Simulation summary

formula & space group & system & method & remark & electron affinity χ [eV] & experiment \\
\hline
CoAlCl6 & - & neutral Co vacancy in a sheet, 32-atom cell & HSE & - & 7.77 & - \\
HfMgAs$_{2}$ (11$\bar{2}$0) & R3m & 7.6 Å thin film & BEEF-vdW & - & 4.36 & - \\
BeSr$_{3}$N$_{2}$O (110) & P4/mmm & 13.2 Å thin film & LDA & - & 2.29 & - \\
InScS$_{3}$ & P2$_{1}$/m & two-dimensional structure, 2L & r2SCAN+rVV10 & - & 4.58 & - \\
ZnTe & P6422 & (11-20) surface, 11.4 Å film & HISS & - & 4.09 & ZnTe (zincblende, F-43m): electron affinity 3.53 eV \\
CoSnMgF$_{6}$ (11$\bar{2}$0) & P312 & 10.6 Å thin film & HISS & - & 1.91 & - \\
rubidium tetrabromoaurate (001) & P2$_{1}$/c & 13.1 Å thin film & r²SCAN & - & 5.36 & - \\
GaIn$_{4}$PAs$_{4}$ (010) & Cm & 8.4 Å thin film & LDA & - & 4.29 & - \\
Pb$_{5}$SSe$_{2}$Te$_{2}$ (110) & I4mm & 8.8 Å thin film & GGA-PBEsol & - & 3.94 & - \\
RaCoO6At & P312 & (11-20) surface, 10.4 Å film & HSE & - & 4.72 & - \\
InGaSeTe & P3m1 & sheet, 1 layer & LDA & doubtful & 5.13 & - \\
BiLi$_{9}$Sb$_{2}$ (001) & Immm & 20.8 Å thin film & LDA & - & 3.26 & - \\